tetragonal ordered AuBr0.5I0.5 [P-42_1m], -0.5% uniaxial strain parallel to [110]
functional: PET-MAD-S 1.6+D3(BJ) (machine-learned potential)
lowest q = 0 optical phonon frequency ν_opt (minus sign if imaginary): 21.09 cm^-1

hexagonal Nb2CSb [P6_3/mmc], cell parameters taken from Hf2CSb
functional: DFT (r2SCAN)
lowest q = 0 optical phonon frequency ν_opt (minus sign if imaginary): 46.59 cm^-1

hexagonal PbSn2Si [P-6m2], -3% uniaxial strain parallel to [0001]
functional: DFT (LDA)
lowest q = 0 optical phonon frequency ν_opt (minus sign if imaginary): 20.60 cm^-1

Tl3NbO4 [Imm2], at 4 GPa
functional: DFT (r2SCAN)
lowest q = 0 optical phonon frequency ν_opt (minus sign if imaginary): 38.71 cm^-1
ε∞ (isotropic average): 5.511
directionally averaged long-wavelength refractive index: 2.348

tetragonal PdV5 [P4/mmm], cell parameters taken from Ti5Pd
functional: hybrid DFT (HSE06)
lowest q = 0 optical phonon frequency ν_opt (minus sign if imaginary): -203.3 cm^-1

tetragonal NiMg2 [I4/mcm]
functional: DFT-PBEsol
lowest q = 0 optical phonon frequency ν_opt (minus sign if imaginary): -56.97 cm^-1

monoclinic ZrHf2S2Se4 [C2/m], -3% (001) biaxial strain, out-of-plane dimension fixed
functional: HSE06+D3(BJ)
lowest q = 0 optical phonon frequency ν_opt (minus sign if imaginary): 63.79 cm^-1

monoclinic Au2SrBa4S7O [Cm], (100) in-plane biaxial strain of +3%
functional: DFT-PBEsol
lowest q = 0 optical phonon frequency ν_opt (minus sign if imaginary): 45.00 cm^-1

rhombohedral Mg2Be2Se3Te [R3m], +2% [1-100] uniaxial strain, lateral dimensions fixed
functional: DFT (r2SCAN)
lowest q = 0 optical phonon frequency ν_opt (minus sign if imaginary): 31.02 cm^-1
ε∞ (isotropic average): 5.212
directionally averaged long-wavelength refractive index: 2.283

Ti5In [P-62m], +1% biaxial strain in the (0001) plane, other dimensions held
functional: DFT (r2SCAN)
lowest q = 0 optical phonon frequency ν_opt (minus sign if imaginary): 119.5 cm^-1

tetragonal Al4InAs4Sb [I-4m2], cell parameters taken from GaAl4As4Sb
functional: DFT (r2SCAN)
lowest q = 0 optical phonon frequency ν_opt (minus sign if imaginary): 53.93 cm^-1
ε∞ (isotropic average): 9.101
directionally averaged long-wavelength refractive index: 3.017

NiPt [R-3m], +0.75% biaxial strain in the (10-10) plane
functional: DFT (r2SCAN)
lowest q = 0 optical phonon frequency ν_opt (minus sign if imaginary): 126.9 cm^-1

tetragonal Mn2La2O3Te2 [I4/mmm], (100) in-plane biaxial strain of -1.6%
functional: MACE-MPA-0 (machine-learned potential)
lowest q = 0 optical phonon frequency ν_opt (minus sign if imaginary): 73.14 cm^-1

monoclinic Ga3P2As [C2/m]
functional: DFT-PBEsol
lowest q = 0 optical phonon frequency ν_opt (minus sign if imaginary): 58.29 cm^-1
isotropic average of the lattice thermal conductivity tensor at room temperature: 26.86 W/m·K
directionally averaged lattice thermal conductivity at room temperature without isotope scattering: 27.50 W/m·K

rhombohedral Al2Ga2BAs5 [R3m]
functional: DFT-PBEsol
lowest q = 0 optical phonon frequency ν_opt (minus sign if imaginary): 43.86 cm^-1

tetragonal MgZr2ScN [P4/mmm], +2.4% (001) biaxial strain, out-of-plane dimension fixed
functional: hybrid DFT (HSE06)
lowest q = 0 optical phonon frequency ν_opt (minus sign if imaginary): 177.2 cm^-1